When Zn substituting for Ga (site 4 of 5) in InGa5As3Sb3 [P1] (1 in 20) is calculated with DFT-PBEsol (remark: doubtful), the substitutional energy is 0.42 eV. We ran MVS on L12 NbRu₃ [Pm3̄m] and found that its electronic DOS in a window of about ±0.4 eV centered on the Fermi energy is 1.079 states/eV per atom. When H at the O position (next to 2 As and 1 Ru) in AsO₄Ru [I4₁md] (site fraction 1/16) is calculated with DFT-HSE06 (remark: doubtful: it includes the strain energy of another functional's geometry), the substitutional energy is 2.77 eV. We ran DFT (LDA) on the double perovskite strontium copper tungstate(1 0 0) surface (thickness t = 5.4 Å) and found that its electronic DOS in a window of about ±0.2 eV centered on the Fermi energy is 0.419 states/eV per atom, its spin polarization near the Fermi level is -72.01 % and its maximum local spin moment is 0.441 Bohr magnetons. We ran DFT-HSE06 on Hf at the Bi position in rhombohedral bismuth triselenide [R3̄m] (site fraction 1/14) and found that its computed largest gap near E_F is 1.132 eV and its computed energy of the lowest unoccupied state relative to the highest occupied state is 0.000 eV. Experiment gives undoped Bi2Se3 (tetradymite, R-3m) a band gap of 0.27 eV (298 K). When Sn substituting for Sb in Bi2Sb2S3 [R-3m] (1 in 8) is calculated with HSE06+D3(BJ) (remark: doubtful: it includes the strain energy of another functional's geometry), the substitutional energy is 0.53 eV. When the AlCu₂Y₃(1 1 0) surface [P4/mmm] (thickness t = 9.7 Å) is calculated with DFT-r2SCAN, the mean nearest-neighbour (NN) spacing is 2.862 Å, the vertical distance between the film's topmost and bottommost nuclei is 7.576 Å and the shortest interatomic distance is 2.787 Å. When a slab cut parallel to the (112̄0) plane of Al₅Co₂NiRu₂ (film thickness ~8 Å, plane indexed on the ordered lattice, Si replacing the outermost Al atoms) is calculated with HISS, the electronic DOS in a window of about ±0.2 eV centered on the Fermi energy is 0.196 states/eV per atom and the spin polarization near the Fermi level is 20.15 %.